compound, symmetry, case, theory, remark, result
α-quartz germania, -, "pair made of a vacant Ge site and a Hf-for-Ge substitution, charge -1, spin 1/2, about C1 symmetry, nucleus: Ge with 4 O at 1.73 to 1.85 Å, 2.73 Å from the atom with the most spin", PBEsol on HSE06 geometries, the isotropic part lacks core polarization, isotropic ⁷³Ge hyperfine constant 12.2 MHz; b(⁷³Ge) (hyperfine tensor with A∥ = a + 2b) 0.24 MHz
amorphous In-Ga-Zn-O (In:Ga:Zn = 5:1:3), -, "O atom (bonded to 2 In and 2 Zn; to 2 In and 1 Zn without the defect; 3.43 Å from the defect) at interstitial H (charge -1; as a hydroxyl; nearest metals Zn at 2.5 Å, Zn at 2.8 Å, In at 2.8 Å, In at 2.8 Å and Zn at 2.8 Å)", LAK on r2SCAN geometries, "such values missed their lab check; a learned potential made the glass; it may ionize in a larger cell; metals trap two of the electrons, and in HSE06 such forms are almost never as stable as charge +1; includes a lasting rearrangement of the glass", ¹⁷O quadrupolar coupling constant C_Q -3.36 MHz
amorphous In-Ga-Zn-O (In:Ga:Zn = 1:3:6), -, "In atom (neighbours O at 2.06, 2.12, 2.14, 2.21 and 2.28 Å; nearest metal Ga at 3.01 Å; 2.59 Å from the defect) at an O vacancy holding one H (charge 0; as H on metal; the missing O was bonded to 3 In and 1 Zn; nearest metals Zn at 2.3 Å, In at 2.3 Å, In at 2.3 Å, In at 2.6 Å and In at 3.0 Å)", DFT-r2SCAN, a learned potential made the glass; it may ionize in a larger cell; this form is never the stable one in HSE06, s contribution to the local spin moment in the PAW sphere 0.013 electrons; p-orbital spin population in the atom's PAW sphere 0.003 electrons; d contribution to the atomic spin moment inside the PAW sphere 0.000 electrons
SF₆ on F-functionalized α-cristobalite SiO₂(101) (4.9 F per nm²), -, "molecular adsorbate, areal density 0.61 nm⁻²", r2SCAN+rVV10, -, net Bader charge of the adsorbate -0.01 e; VL shift upon adsorption -0.09 eV
H₃PO₄-induced splitting of the Si–N bond in a water-solvated silicon nitride cluster (SiF₃-NHSiH₃), -, "associative pathway, 4 additional explicit waters, etchant concentration 1 mol/L", PBE0-D3(BJ)/SMD//B3LYP-D4, "this method missed its lab check; the change with temperature is unreliable; another path, with a much lower barrier, may be taken instead; ωB97M-V's Si-N barriers are far below those from measured etch rates", log10 of the Eyring rate constant per bond (s⁻¹) at 80 °C and 1 M etchant 6.6; log10 of the Eyring rate constant per bond (s⁻¹) at 160 °C and 1 M etchant 7.3
"Hf₀.₅Zr₀.₅O₂, tetragonal, S.G. P42/nmc, cation sites 6.25% Si and 6.25% Ce", -, "fully relaxed, single Hf₁₄Zr₁₄Si₂Ce₂O₆₄ SQS", DFT-r2SCAN, "not checked against measurements; the tetragonal cell is distorted, and is tetragonal only on average", shortest pseudocubic lattice parameter 5.069 Å; intermediate edge length of the pseudocubic cell 5.096 Å; longest pseudocubic lattice parameter 5.281 Å
ferroelectric orthorhombic hafnia, -, "pair made of a Ti-for-Hf substitution and a F-for-O substitution, charge -1, spin 1, on the O site with 3 Hf at a mean 2.10 Å, about C1 symmetry, nucleus: Hf with 7 O at 2.06 to 2.23 Å, 3.32 Å from the atom with the most spin", r2SCAN on HSE06 geometries, the electron may be partly the host's own, spin density integrated over the atom's Voronoi cell 0.017 electrons
Pt at the Σ11 (113)[1-10] symmetric tilt grain boundary in fcc Ir, -, one solute atom per 0.86 nm², DFT-r2SCAN, this method missed its lab check, min E_seg vs. substitutional solute in bulk Ir (E_seg < 0: segregation favored) -0.18 eV
layered hexagonal Al₀.₇₅Sc₀.₂₅N (held flat) where O fills 6.25% of the anion sites and compensating vacancies fill 2.08% of the cation sites, -, "Al₃₅Sc₁₂N₄₅O₃ SQS supercell, one configuration, coherent with wurtzite (0001) at -1% biaxial strain", DFT-PBEsol, not checked against measurements, energy relative to the wurtzite film 308.7 meV per formula unit
perovskite SrTiO₃ with 1 Sr replaced by Ca and 1 Ti by Hf in a supercell of 8 formula units, -, "SQS, no configurational averaging, zero stress, space group: P1, pseudocubic axes: a ≤ b ≤ c", r2SCAN+rVV10, not checked against measurements; the perovskite cell's tilts and polarity may come from its cation order; omits the quantum motion that keeps real SrTiO3 non-polar; includes local shifts around the defects, mean polar displacement Δ_Ti along a 0.057 Å; site-averaged Ti polar displacement δ_b 0.044 Å; mean polar off-centring of titanium along the c axis 0.074 Å
"elementary step AlI₃* → AlI₂* + I* on CoAl(110) (Al/Co termination, PF₃ precoverage 3.3 nm⁻²)", -, surface cell area 0.91 nm², r2SCAN+rVV10//rev-vdW-DF2, "the same calculation in rev-vdW-DF2 missed its lab check on clean surfaces' barriers; an adsorbed state may be short-lived; the layer rearranges into a higher form than its reference, and a lower one may exist; the slab's lower magnetic state isn't used", transition-state energy relative to the adsorbed reactant 0.20 eV
"(P, Li) co-doped anatase TiO₂ (3 P_Ti + 1 Li_Ti in 16 f.u.)", -, "most stable configuration found, fully relaxed cell", DFT (LDA), the same calculation in r2SCAN+rVV10 missed its lab check; the rutile cell can't hold a distortion that may lower it; these methods wrongly put other TiO2 phases below rutile, energy relative to rutile 6.6 meV per formula unit
amorphous Ga-Zn oxide (Ga:Zn = 2:1), -, "Zn atom (bonded to 4 O; 3.72 Å from the defect) at an O vacancy (charge 0; the missing O was bonded to 2 Ga and 1 Zn; nearest metals Ga at 1.5 Å, Ga at 1.7 Å, Zn at 2.6 Å, Zn at 3.2 Å and Ga at 3.6 Å)", LAK on r2SCAN geometries, "such values missed their lab check; a learned potential made the glass; the sign means little, as η is near 1", ⁶⁷Zn NMR quadrupolar coupling parameter C_Q 13.2 MHz
interstitial Co in amorphous Sc₂O₃, -, "lowest-energy site per supercell, averaged over supercells", DD-PBE0 on r2SCAN geometries, not checked against measurements; a learned potential made the glass; an electronic state is unsure, charge-state transition level (0/-) referenced to the VBM 5.28 eV
ordered Hf₀.₅Zr₀.₅O₂, "Pc, #7", "W-for-Hf substitution, polar orthorhombic phase, Hf and Zr in alternate (001) planes, charge -1, spin 3/2, about C1 symmetry, nucleus: O with 2 Zr at 2.11 to 2.24 Å, 1 W at 2.21 Å and 1 Hf at 2.24 Å, 2.21 Å from the atom with the most spin", DFT-HSE06, -, p-orbital spin population in the atom's PAW sphere 0.016 electrons
gas-phase dissociative electron attachment e⁻ + Te(NEt2)(OH) → Te(OH) + NEt2⁻, -, -, PBE0-D3(BJ)//ωB97X-D3(BJ), not checked against measurements, thermochemical threshold at 0 K 1.31 eV
the reaction Al(C2H5)Cl2* → Al(C2H5)Cl* + Cl* on Al/Cu-terminated η2-CuAl(001) (axes b < c < a), -, -, optB88-vdW//rev-vdW-DF2, this method puts whole depositions too far uphill, reaction energy at infinite separation of the adsorbed species 0.18 eV
"thermal ALD of W on W(110) from WOCl4, then HCHO", -, "doses: 10 Pa for 2 s then 100 Pa for 10 s, with 5 s purges", a mean-field microkinetic model on optB88-vdW//rev-vdW-DF2 (worse than guessing on published processes), "this model missed its lab check; saturation is unsure, as dense layers rebuild the surface; no growth of W, with solid C favoured; that may be false, as this functional puts deposition too far uphill; not yet steady", net number of W atoms deposited per unit area per cycle at 400 °C 0.022 atoms/nm²
layer of (100)-oriented o-Hf₀.₅Zr₀.₅O₂ with an amorphous SiO₂ underlayer, -, Zr atom (bonded to 6 O at 2.13 to 2.74 Å; 1.7 Å from the defect's centre; 3.8 Å into the orthorhombic Hf0.5Zr0.5O2 from the interface) at an O vacancy (charge -2; 3.0 Å into the orthorhombic Hf0.5Zr0.5O2 from the interface) in a stack, r2SCAN ΔSCF on HSE06 geometries, atoms' shifts narrowly missed their lab check; one small model of the interface; the alloy is an ordered stand-in, defect-induced shift in the Zr 3d binding energy of the same atom -2.34 eV
amorphous InGaZnO4 (cooled at 3 K/ps), -, "O atom (neighbours Ga at 1.93 Å (which has 5 O), Ga at 1.99 Å (5 O), In at 2.26 Å (6 O), In at 2.27 Å (6 O); 1.67 Å from the defect) at an O vacancy (charge +2; the missing O was bonded to 3 Ga; nearest metals Ga at 1.6 Å, Ga at 2.1 Å, Ga at 2.7 Å, Ga at 2.7 Å and In at 3.2 Å), 1 eV broadening, energy scale calibrated to ZnO's measured peak", LAK with a full core hole on r2SCAN geometries, not checked against measurements; a learned potential made the glass; includes a lasting rearrangement of the glass, oxygen K-edge photoabsorption cross section at peak 1 of 2 1.25 Mb; X-ray absorption cross-section σ at the 2nd of 2 O K-edge peaks 0.84 Mb
H-saturated Si(110) (one H per surface Si) after addition of 1.6 H/nm², -, "recoil ejection of H from the surface, outward normal impulse on an outermost hydrogen atom bound to 1 surface silicon atom, 1.25 nm² simulation cell at 0 K", r2SCAN molecular dynamics, not checked against measurements, "outward kinetic energy of escaped hydrogen (estimated, 3.901 eV recoil) 0.11 eV; outward kinetic energy of escaped hydrogen (estimated, 5.396 eV recoil) 1.67 eV"
the aqueous equilibrium [Co(H2O)6]²⁺ + C6H8N3O2⁻ ⇌ [Co(C6H8N3O2)(H2O)3]⁺ + 3 H2O, -, "ligand, in any protonation state: L-histidinate", r2SCAN-D4/SMD//B3LYP-D4 with 12 explicit outer waters, the same calculation in ωB97M-V/SMD missed its lab check; the method's mean absolute error on like measurements is 2.9 log units, log10 K_assoc at T = 25 °C 12.4
H interstitial near where pseudomorphic In₀.₅Ga₀.₅P meets the (001) face of GaAs, -, "GaAs side of interface 1 at 4.2 Å, 1 As + 1 Ga bonded (q = +1) and 1 Ga bonded (q = -1)", DFT-HSE06, one site in one model; its depth differs with its charge, "net spin polarization N↑ − N↓ in charge state -1 0.00 μB; shortest interatomic distance from the H atom to a bonded neighbour, Ga, charge state -1 1.656 Å; Q(H) from IAO analysis, charge state -1 -0.19 e"
isolated Zr atom adsorbed at the B-type ledge of Cu(111) (triangular microfacet geometry), -, -, transition-state theory on RPBE with r2SCAN+rVV10's prefactor, "the same calculation in r2SCAN+rVV10 missed its lab check on barriers; the adatom is metastable, as it's lower once it enters or rearranges the surface", Γ_hop per path for step descent at 25 °C 4.4e-05 s⁻¹; Γ_hop per path for step descent at 100 °C 0.092 s⁻¹; Γ_hop per path for step descent at 250 °C 570 s⁻¹; Γ_hop per path for step descent at 400 °C 72000 s⁻¹